First-principles data

* bare W(110), tricarbonyl(cycloheptatriene)molybdenum adsorbed on a full inhibitor layer of (dimethylamino)trimethylsilane (bound by SiMe3(NMe2) → SiC5H14N* + ½ H2; 2.0 per nm²), less one molecule per cell,, 1.48 nm² cell, gas at 10 Pa: transition-state theory on r²SCAN+rVV10 (remark: not checked against measurements; the adsorbed molecule has taken so much charge that it has all but reacted; with estimated vibrations) log10 of the equilibrium fractional coverage by the intact molecule at 250 °C, ignoring reactions 0.0
* amorphous Al2O3 with 7.2 OH/nm², Mo(CO)6 adsorbed on a full inhibitor layer of acetylacetone (enol) (bound by Hacac + OH* → C5H7O2* + H2O; 3.6 per nm²), less one molecule per cell,, in-plane cell area 1.11 nm², pressure of the gas 10 Pa: transition-state theory on optB88-vdW//r²SCAN+rVV10 (remark: not checked against measurements; one patch of a glass that a learned potential made; the slab has a lower form; with estimated vibrations) log10 of the equilibrium fractional coverage by the intact molecule at 250 °C, ignoring reactions -7.1
* amorphous SiO2 with a methylated surface, used as a model of SiOCH, having 2.8 Si-CH3 and 1.4 OH per square nanometer, MoO2Cl2 adsorbed on a full inhibitor layer of (dimethylamino)trimethylsilane (bound by SiMe3(NMe2) + H* → SiC3H9* + C2H7N; 0.7 per nm²), in-plane cell area 1.45 nm², pressure of the gas 10 Pa: transition-state theory on HSE06-D3(BJ)//r²SCAN+rVV10 (remark: not checked against measurements; one patch of a glass that a learned potential made; the slab may have a lower form; with estimated vibrations) log10 of the equilibrium fractional coverage by the intact molecule at 400 °C, ignoring reactions -8.4
* clean TiN(100) surface, MoCl5 adsorbed on a full inhibitor layer of butylphosphonic acid (bound by BuPO3H2 → PC4H10O3* + ½ H2; 5.6 per nm²), in-plane cell area 1.78 nm², pressure of the gas 10 Pa: transition-state theory on optB88-vdW//r²SCAN+rVV10 (remark: not checked against measurements; the adsorbed precursor is ionized, so this holds only at about one per cell; with estimated vibrations) log10 of the equilibrium fractional coverage by the intact molecule at 400 °C, ignoring reactions -4.8
* amorphous HfO2 with 6.7 OH/nm², tricarbonyl(trimethylenemethane)ruthenium adsorbed on a full inhibitor layer of bis(dimethylamino)dimethylsilane (bound by SiMe2(NMe2)2 + H* → SiC4H12N* + C2H7N; 1.7 per nm²), in-plane cell area 1.19 nm², pressure of the gas 10 Pa: transition-state theory on rev-vdW-DF2//r²SCAN+rVV10 (remark: not checked against measurements; one patch of a glass that a learned potential made; with estimated vibrations) log10 of the equilibrium fractional coverage by the intact molecule at 250 °C, ignoring reactions -10.7
* Ru(0001) (clean surface), dichlorobis(cyclopentadienyl)hafnium adsorbed, in-plane cell area 1.01 nm², pressure of the gas 10 Pa: transition-state theory on rev-vdW-DF2//r²SCAN+rVV10 (remark: this method missed its lab check on desorption) log10 of the equilibrium fractional coverage by the intact molecule at 250 °C, ignoring reactions 0.0
* amorphous Si3N4 with 4.3 NH2 and 4.3 NH per nm², MoCl5 adsorbed on a full inhibitor layer of HCOOH (bound by HCOOH + NH2* → CHO2* + NH3; 4.3 per nm²), 1.16 nm² cell, gas at 10 Pa: transition-state theory on HSE06-D3(BJ)//r²SCAN+rVV10 (remark: not checked against measurements; one patch of a glass that a learned potential made; the slab has a lower form; with estimated vibrations) log10 of the equilibrium fractional coverage by the intact molecule at 400 °C, ignoring reactions -4.9
* bare Cu(111), 1,2-ethanedithiol adsorbed, 0.88 nm² cell, gas at 10 Pa: transition-state theory on optB88-vdW//r²SCAN+rVV10 (remark: not checked against measurements) log10 of the equilibrium fractional coverage by the intact molecule at 250 °C, ignoring reactions -4.4